compound  case  theory  lowest Hirshfeld spin population among the chlorine atoms  maximum Hirshfeld atomic spin population for Cl  Hirshfeld spin population on each isopropoxo ligand
gaseous TaCl3(OiPr)2⁺  doublet, cation of: trichlorodiisopropoxotantalum  ωB97X-D3(BJ)  0.00  0.53  0.00